{"compound": "tetragonal Bi2Ru4Zr3Np3", "space_group": "P4/mmm, No. 123", "method": "DFT (PBE)", "formation energy from the elements [eV per atom]": -0.28}
{"compound": "chalcopyrite SnCdP2", "method": "r²SCAN+rVV10", "formation energy from the elements [eV per atom]": -0.16, "experiment": "formation enthalpy = -89.8 kJ/mol"}
{"compound": "triclinic H4P3O2Cl7", "space_group": "P1, No. 1", "method": "r²SCAN+rVV10", "formation energy from the elements [eV per atom]": -0.86}
{"compound": "perovskite TiCaO3", "space_group": "Pnma, No. 62", "method": "DFT (PBE)", "formation energy from the elements [eV per atom]": -3.14, "experiment": "formation enthalpy = -397.4 kcal/mol"}
{"compound": "orthorhombic Cu2SrO3", "space_group": "Cmmm, No. 65", "method": "r2SCAN meta-GGA", "formation energy from the elements [eV per atom]": -1.54}
{"compound": "orthorhombic Mn3KO6", "space_group": "Cmcm, No. 63", "method": "DFT (PBE)", "formation energy from the elements [eV per atom]": -1.74}
{"compound": "orthorhombic Ba2BiO6As", "space_group": "Amm2, No. 38", "method": "HSE06 hybrid DFT", "formation energy from the elements [eV per atom]": -1.97}
{"compound": "cubic Ni3MgH4", "space_group": "Pm-3m, No. 221", "method": "r2SCAN meta-GGA", "formation energy from the elements [eV per atom]": -0.03}
{"compound": "LiAcSiS4", "space_group": "Ama2", "method": "HSEsol", "formation energy from the elements [eV per atom]": -1.63}
{"compound": "triclinic Fe3O10S2", "space_group": "P-1, No. 2", "method": "r²SCAN+U", "formation energy from the elements [eV per atom]": -1.57}
{"compound": "tetragonal AuFe", "space_group": "P4/mmm, No. 123", "method": "r2SCAN meta-GGA", "formation energy from the elements [eV per atom]": 0.11}
{"compound": "Zr3In", "space_group": "Pm-3m", "method": "r2SCAN meta-GGA", "formation energy from the elements [eV per atom]": -0.30}
{"compound": "rhombohedral MnVB2O6", "space_group": "R-3, No. 148", "method": "DFT (PBE)", "formation energy from the elements [eV per atom]": -2.15}
{"compound": "cubic IrVSi", "space_group": "F-43m, No. 216", "method": "r²SCAN+rVV10", "formation energy from the elements [eV per atom]": -0.71}
{"compound": "cubic CdSr2Li", "space_group": "Fm-3m, No. 225", "method": "r2SCAN meta-GGA", "formation energy from the elements [eV per atom]": -0.17}
{"compound": "rhombohedral Be3ScAs3", "space_group": "R-3, No. 148", "method": "r2SCAN meta-GGA", "formation energy from the elements [eV per atom]": -0.61}